DFT-r2SCAN predicts that monoclinic Cd3RhLa (P21/m) has a London magnetic penetration depth of the defect-free crystal (r2SCAN plus any SOC correction) of 75 nm, a r2SCAN superconducting coherence length in the clean limit, including any spin-orbit correction of 2501 nm, a λep⟨(ħω)²⟩ in r²SCAN, including any correction for spin–orbit coupling of 42 meV² and a logarithmic average phonon frequency ω_log in r2SCAN, including any spin-orbit correction of 8.2 meV. DFT-r2SCAN gives MnP-type PdSi (Pnma) a London magnetic penetration depth of the defect-free crystal (r2SCAN plus any SOC correction) of 42 nm, a r2SCAN superconducting coherence length in the clean limit, including any spin-orbit correction of 6072 nm, a λep⟨(ħω)²⟩ in r²SCAN, including any correction for spin–orbit coupling of 178 meV² and a logarithmically averaged phonon energy ħω_log of 16.9 meV.